Within r2SCAN, CoFe₂ (I4/mmm, tetragonal) is found to have a lowest ω_opt(Γ) (< 0 if imaginary) of 246.8 cm^-1.
ordered MgS₀.₅Te₀.₅ (P3m1, trigonal) was studied in r2SCAN, where its lowest ω_opt(Γ) (< 0 if imaginary) equals 66.79 cm^-1, its isotropic average of the lattice thermal conductivity tensor at room temperature equals 11.71 W/m·K, its lattice thermal conductivity κ⊥ (normal to c) at room temperature equals 12.81 W/m·K, its phonon thermal conductivity along the c-axis at room temperature equals 9.500 W/m·K and its direction-averaged lattice contribution to the thermal conductivity at room temperature with every element isotopically pure equals 12.40 W/m·K.
Within PET-OMAD-S (machine-learned potential), HgCu₂GeSe₂Te₂ (Fmm2, orthorhombic) (biaxially strained by +0.8% in the (010) plane) is found to have a lowest ω_opt(Γ) (< 0 if imaginary) of 29.11 cm^-1.
Within PBEsol, Ga₂NP (R3m, rhombohedral) (biaxially strained by -3% in the (0001) plane) is found to have a lowest ω_opt(Γ) (< 0 if imaginary) of 62.64 cm^-1.
AlGaYLa (Amm2, orthorhombic) was studied in HSE06, where its lowest ω_opt(Γ) (< 0 if imaginary) equals 100.3 cm^-1.
CdB2PbO6 (R-3) (+2.4% biaxial strain in the (10-10) plane) was studied in PBEsol, where its lowest ω_opt(Γ) (< 0 if imaginary) equals 105.7 cm^-1, its orientationally averaged electronic relative permittivity εr,∞ equals 4.755 and its direction-averaged n(0) equals 2.180.
Within r²SCAN+D3(BJ), ReMoS3Te (P3m1) (at 3 GPa) is found to have a lowest ω_opt(Γ) (< 0 if imaginary) of 34.01 cm^-1.
Within optPBE-vdW, Pb3SnS4 (C2/m) (+1.5% biaxial strain in the (001) plane) is found to have a lowest ω_opt(Γ) (< 0 if imaginary) of -55.27 cm^-1.
AgMgBa (P6̄m2, hexagonal) was studied in HSE06, where its lowest ω_opt(Γ) (< 0 if imaginary) equals 66.59 cm^-1.
Within PET-OMAD-S (machine-learned potential), CuNiRhZr (Pmmm, orthorhombic) (+3% [001] uniaxial strain) is found to have a lowest ω_opt(Γ) (< 0 if imaginary) of 138.0 cm^-1.
AlZn₂ (C2/m, monoclinic) was studied in r2SCAN, where its lowest ω_opt(Γ) (< 0 if imaginary) equals 77.61 cm^-1.
Within PBEsol, TaFeF₆ (Fm3̄m, cubic) (-2% [001] uniaxial strain) is found to have a lowest ω_opt(Γ) (< 0 if imaginary) of -26.17 cm^-1.
Within PBEsol, Ge₄S₇O (P1, triclinic) is found to have a lowest ω_opt(Γ) (< 0 if imaginary) of 46.51 cm^-1.
Within PBEsol, PbSi2Ge3 (Imm2) is found to have a lowest ω_opt(Γ) (< 0 if imaginary) of 44.44 cm^-1, an isotropic average of the lattice thermal conductivity tensor at room temperature of 14.54 W/m·K and a direction-averaged lattice contribution to the thermal conductivity at room temperature with every element isotopically pure of 15.33 W/m·K.
Within BLYP, AlAgPtW (F4̄3m, cubic) is found to have a lowest ω_opt(Γ) (< 0 if imaginary) of 81.32 cm^-1.
Within rVV10, GeZr₂S₃Se₃ (P3m1, trigonal) (biaxially strained by +0.75% in the (101̄0) plane) is found to have a lowest ω_opt(Γ) (< 0 if imaginary) of 19.80 cm^-1.
Within r2SCAN, ordered CaCuAs₀.₅Sb₀.₅ (P6̄m2, hexagonal) (biaxially strained by -2.4% in the (101̄0) plane) is found to have a lowest ω_opt(Γ) (< 0 if imaginary) of 57.30 cm^-1.
Ga₃TeSe₂ (Cm, monoclinic) (biaxially strained by +1% in the (001) plane) was studied in PET-OMAD-S+D3(BJ) (machine-learned potential), where its lowest ω_opt(Γ) (< 0 if imaginary) equals 45.34 cm^-1.
Within PET-OMAD-S (machine-learned potential), WHfLi₂O₆ (R3̄, rhombohedral) is found to have a lowest ω_opt(Γ) (< 0 if imaginary) of 112.4 cm^-1.
ordered Ta₀.₅Nb₀.₅AsO₅ (Amm2, orthorhombic) was studied in HSE06, where its lowest ω_opt(Γ) (< 0 if imaginary) equals 68.11 cm^-1.
CuAu-ordered Ga₀.₅Al₀.₅N (P4̄m2, tetragonal) (external pressure of 8 GPa) was studied in PBEsol, where its lowest ω_opt(Γ) (< 0 if imaginary) equals 252.8 cm^-1, its isotropic average of the lattice thermal conductivity tensor at room temperature equals 166.6 W/m·K, its lattice thermal conductivity κ⊥ (normal to c) at room temperature equals 182.1 W/m·K, its phonon thermal conductivity along the c-axis at room temperature equals 135.6 W/m·K and its direction-averaged lattice contribution to the thermal conductivity at room temperature with every element isotopically pure equals 181.5 W/m·K.
Cd3SSeTe (Imm2) was studied in Stillinger-Weber (force field), where its lowest ω_opt(Γ) (< 0 if imaginary) equals 74.22 cm^-1.
ZrTiPt2Si2 (P-4m2) (-4.5% biaxial strain in the (001) plane) was studied in r2SCAN, where its lowest ω_opt(Γ) (< 0 if imaginary) equals 104.2 cm^-1.
In the lab, unstrained BP (F-43m) shows a refractive index of 3.25 (at 589 nm). In the lab, unstrained BP (zincblende, F-43m) shows an electronic permittivity of 8.6. zincblende boron phosphide (+2% [110] uniaxial strain) was studied in BLYP, where its lowest ω_opt(Γ) (< 0 if imaginary) equals 746.1 cm^-1, its orientationally averaged electronic relative permittivity εr,∞ equals 8.846 and its direction-averaged n(0) equals 2.974.